crystal	symmetry	case	method	remark	result
Ir	Fm-3m, No. 225	H at a vacancy trap site, vacancies in thermal equilibrium, H₂ partial pressure of 1 bar, neglecting compound formation	RPBE on rescaled r2SCAN geometries	not checked against measurements	log10 of the hydrogen solubility (atoms per host atom) at 100 °C -25.3; log10 of the hydrogen solubility (atoms per host atom) at 400 °C -15.2; log10 of the hydrogen solubility (atoms per host atom) at 800 °C -10.4
OH-terminated α-cristobalite SiO₂(101) bearing 4.9 single Si–OH groups per square nanometer	-	C atom (in C9H17N2O3Zr; bonded to 3 H and N; one of 3 alike) of the adsorbed product of the step O-Zr(C5H5)(NMe2)2* + O3 → O-Zr(C5H5)(NMe2)(NMeCH2-OOOH)* (earlier: ZrCp(NMe2)3 binds at O-H and loses NMe2 as HNMe2), adsorption density 0.61 nm⁻²	r2SCAN ΔSCF on r2SCAN+rVV10 geometries	its lab check passed, but had no case like this; the product may have lower forms	EB(C 1s) (adsorbate-free surface E_vac = 0, calibrated to one experimental line) 291.12 eV
formation of the CoH₂⁺/Cl⁻ ion pair (cation rearranged) in electron collisions with free CoH₂Cl molecules	-	-	CCSD(T)//ωB97X-D3(BJ)	not checked against measurements; some of this molecule's thresholds have a large triples correction; a ground state's spin is unsure; a species has a lower, rearranged form	Eth (thermochemical, 0 K) 6.56 eV
perovskite-phase CaTiO₃ with 1 aluminum substituted for titanium and 1 hydrogen interstitial for every 8 formula units	-	lowest-energy configuration found, zero stress, space group P1, pseudocubic axes with a ≤ b ≤ c	PBEsol on r2SCAN+rVV10 geometries	not checked against measurements	mean Born dynamical charge of calcium in the a direction 2.46 e; site-averaged b-axis Born effective charge of calcium 2.44 e; avg. Ca Born effective charge (BEC, cc component) 2.44 e; mean Born dynamical charge of titanium in the a direction 6.52 e; site-averaged b-axis Born effective charge of titanium 6.62 e; avg. Ti Born effective charge (BEC, cc component) 6.52 e